DFT results

Within HISS, Au substituting for Pt in Pt2Ag in I4/mmm (1 in 18) is found to have a density of states within about 0.4 eV of the Fermi energy of 0.572 states/eV per atom.
A neutral vacancy on the F sublattice (V_{F}) in RhF3 in #227 (supercell of 32 atoms) was studied in PBEsol+DMFT, where its maximum long-time d-shell magnetic moment in the paramagnetic phase equals 0.294 Bohr magnetons and its largest unscreened (instantaneous) d-shell local moment equals 1.006 Bohr magnetons.
Within PBEsol, the (010) surface of La8AgGa2 in C2/m (7.7 Å film) is found to have a specific surface energy of 0.87 J/m².
A neutral vacancy on the Ti sublattice (V_{Ti}) in TiAl5 in #65 (36-atom supercell, Al-rich conditions) was studied in HSE06 (remark: doubtful: it includes the strain energy of another functional's geometry), where its E_f equals 0.01 eV.
MgAg2SiTe2S2 in #5 was studied in r2SCAN (remark: doubtful), where its m_h* (harmonic average over directions) equals 1.099 m_0.
Within r2SCAN, the (010) surface of Ca2PdCuAl4 in Amm2 (4.2 Å film) (remark: doubtful) is found to have a density of states within about 0.2 eV of the Fermi energy of 0.548 states/eV per atom.
Within PBEsol, KGeTe3 in #2 is found to have an incompressibility of 16 GPa.
GaSi2GeC3N in #6 was studied in PET-OMAD-S (machine-learned potential), where its Hill shear modulus equals 148.1 GPa, its Young's modulus (Voigt–Reuss–Hill average) equals 355.5 GPa, its highest Γ-point phonon frequency of the simulation cell equals 819.8 cm^-1, its enthalpy of mixing ΔH_mix from the Pm end members GaSi3C3N and GaGe3C3N equals -9.140 meV/atom, its Poisson's ratio from the Hill-averaged bulk and shear moduli equals 0.200 and its estimated Vickers hardness (empirical correlation) equals 22.36 GPa.
A Sb-on-Ge substitution (Sb_{Ge}) in GeSi7 in #12 (sublattice concentration 1/6) was studied in GFN1-xTB (tight binding) (remark: doubtful: the cells may differ in a second way, such as a distortion that only some of them made, so their differences needn't come from the stated change), where its calculated widest gap in the density of states around E_F equals 0.403 eV.
Within optB88-vdW, a (1 0 0)-oriented Y3Pd2 surface in #127 (film 3.8 angstroms in thickness) is found to have a density of states within about 0.2 eV of the Fermi energy of 1.175 states/eV per atom.
A neutral Zr-on-Hf antisite in Ca2HfZrSb4 in P2/m (32-atom cell, from the pure elements) was studied in HSE06 (remark: doubtful: it includes the strain energy of another functional's geometry), where its E_f equals -0.30 eV.
Within BEEF-vdW, a (11-20)-oriented Co5Cu2 surface in #166 (film 6.2 angstroms in thickness) is found to have a calculated E_gap of 0.00 eV.
CuAl11 in C2/m was studied in EAM (force field), where its volume per atom equals 16.4 Å3/atom.
a (1 0 0)-oriented Sr3Au2In7 surface in #12 (film 15.0 angstroms in thickness) was studied in BEEF-vdW, where its calculated E_gap equals 0.00 eV.
Within HSE06, a (1 0 0)-oriented Mg2CuInS4 surface in #121 (film 5.6 angstroms in thickness) is found to have a mean nearest-neighbor separation of 2.380 angstrom, a height difference between the highest and lowest nuclei in the film of 5.306 angstrom and a smallest interatomic separation of 2.138 angstrom.
a (1 0 0)-oriented RbClF surface in #139 (film 7.9 angstroms in thickness) was studied in PBEsol, where its valence band maximum below the vacuum level equals 5.05 eV.
Sn substituting for V in Ca3VN3 in Cmcm (1 in 4) was studied in r2SCAN, where its unit-cell parameter a equals 8.648 angstrom, its cell length b equals 10.36 angstrom, its c-axis length equals 5.036 angstrom, its mean dopant–neighbour distance over the 3 closest atoms equals 2.072 angstrom and its per-atom volume change ΔV/V_0 equals 1.839 %.
Within N12, Mg substituting for Tl in Ba2TlNbO6 in I4/m (1 in 4) (remark: doubtful: the moment doesn't fit the electron count, so bands are partly filled on this k-mesh) is found to have a total magnetic moment per cell of 0.806 Bohr magnetons and a maximum spin magnetic moment on a single atom of 0.087 Bohr magnetons.
Within r2SCAN+D3(BJ)-ATM+SOC, a La-on-Ta substitution (La_{Ta}) (site 2 of 2) in 1T'-TaTe2 in #12 (5.56% La substitution) (remark: doubtful: the cells may differ in a second way, such as a distortion that only some of them made, so their differences needn't come from the stated change) is found to have a density of states within about 0.4 eV of the Fermi energy of 0.409 states/eV per atom.
a (1 1 0)-oriented V4W3Cr surface in #123 (film 6.4 angstroms in thickness) was studied in r2SCAN+rVV10, where its density of states within about 0.2 eV of the Fermi energy equals 1.040 states/eV per atom.
a (0 1 0)-oriented Zn5SSe2Te2 surface in #8 (film 6.1 angstroms in thickness) was studied in HSE06, where its specific surface energy equals 0.33 J/m².
The (010) surface of TiAl in Pmma (5.8 Å film) was studied in HSE06 (remark: doubtful: it includes the strain energy of another functional's geometry), where its specific surface energy equals 1.74 J/m².
Mo2O2I7Cl in #1 was studied in rev-vdW-DF2, where its density of states within about 0.4 eV of the Fermi energy equals 0.543 states/eV per atom.
Ni4GeSi3 in #31 was studied in SevenNet-l3i5 (machine-learned potential), where its volume per atom equals 12.5 Å3/atom.